First-principles data

r2SCAN+D3(BJ) predicts that Ga2InSe3 (space group C2/m) has a calculated band gap of 1.46 eV. LDA+U gives the PtNi2F8(001) surface (space group C2/m) (8.3 Å thick layer) (remark: not the ground state) a calculated band gap of 2.02 eV. DFT-HSE06 predicts that the Ga4NiRu2La(10-10) surface (space group R-3m) (3.6 Å thick layer) has a calculated band gap of 0.00 eV. DFT-PBEsol predicts that a (0001)-oriented film of Pd4Sc3Mg2 (~9 Å thick, indexed on the ordered crystal's axes) has a calculated band gap of 0.00 eV. DFT-HSE06 gives the Fe4TaHf5(110) surface (space group P4/mmm) (4.4 Å thick layer) a calculated band gap of 0.00 eV. HSE06+D3(BJ) predicts that Sn3Ge2S5Se5 (space group Cm) has a calculated band gap of 0.98 eV. vdW-DF-cx gives CsCuAs (space group C2/m) a calculated band gap of 0.00 eV. DFT (LDA) gives PdPt2Ca4 (space group R-3m) a calculated band gap of 0.00 eV. HISS predicts that the (110) surface of Pt4Au (space group I4/m) (13.3 Å film) has a calculated band gap of 0.00 eV. HSE03 predicts that the IrTi4Zr(100) surface (space group C2/m) (12.1 Å thick layer) has a calculated band gap of 0.00 eV. r2SCAN+D3(BJ) gives InNaAs (space group P-1) a calculated band gap of 0.51 eV. HISS+SOC predicts that the (110) surface of ScTiIrNi (space group F-43m) (8.8 Å film) has a calculated band gap of 0.00 eV. BEEF-vdW predicts that AlZnCuPd (space group F-43m) has a calculated band gap of 0.00 eV. DFT-HSE06 predicts that a (100)-oriented film of AlAu6Pd2 (roughly 14 angstroms thick, using the ordered phase's crystallographic axes, outermost gold atoms replaced by silver) has a calculated band gap of 0.00 eV. DFT-HSE06 gives the Fe3RuTi4(110) surface (space group P4/mmm) (10.4 Å thick layer) a calculated band gap of 0.00 eV. DFT-r2SCAN predicts that PtPdFe2Hf4Sb4 (space group I-4) has a calculated band gap of 1.09 eV. DFT-HSE06 predicts that the Ca2Sr3Ba4(010) surface (space group C2/m) (6.7 Å thick layer) has a calculated band gap of 0.00 eV. DFT-PBEsol gives the (10-10) surface of CoAgAl2 (space group P-3m1) (9.8 Å film) a calculated band gap of 0.00 eV. DFT (LDA) predicts that the HfMg2O4(100) surface (space group C2/m) (15.8 Å thick layer) has a calculated band gap of 3.87 eV. HISS gives the PbMnTeO6(11-20) surface (space group P312) (7.7 Å thick layer) (remark: not the ground state) a calculated band gap of 3.21 eV. DFT-PBEsol predicts that the (001) surface of rock-salt YS (space group Fm-3m) (10.9 Å film) has a calculated band gap of 0.00 eV. Experiment gives bulk YS (Fm-3m) a band gap of 0 eV (a metal, no gap). DFT-r2SCAN gives the Al6CuRh5(001) surface (space group Immm) (12.8 Å thick layer) a calculated band gap of 0.00 eV. HISS gives the Zn4CdSe2Te3(11-20) surface (space group R3m) (8.4 Å thick layer) a calculated band gap of 2.84 eV. DFT-HSE06 predicts that Al3PtCo2 (space group P4/mmm) has a calculated band gap of 0.00 eV.